Within HSE06, InHf3F15 [R-3c, no. 167] is found to have a calculated band-gap energy of 8.55 eV. Within r2SCAN, Sc6GeSi2S3 [C2/m, no. 12] is found to have a V/N of 19.3 A^3/atom. HfZrIn2 [P4/mmm, no. 123] was studied in r2SCAN (remark: metallic, and in good metals electrons carry most of the heat), where its bulk/shear modulus ratio equals 1.81, its longitudinal elastic wave velocity (v_l) equals 4.33 km s⁻¹, its S-wave velocity V_S equals 2.44 km s⁻¹, its average speed of sound equals 2.72 km s⁻¹, its characteristic Debye temperature Θ equals 290 K and its minimum lattice contribution to the thermal conductivity equals 0.66 W m⁻¹ K⁻¹. Be2TeSe [I-42d, no. 122] was studied in r2SCAN, where its bulk/shear modulus ratio equals 1.39, its longitudinal elastic wave velocity (v_l) equals 5.33 km s⁻¹, its S-wave velocity V_S equals 3.23 km s⁻¹, its average speed of sound equals 3.57 km s⁻¹, its characteristic Debye temperature Θ equals 392 K and its minimum lattice contribution to the thermal conductivity equals 0.90 W m⁻¹ K⁻¹.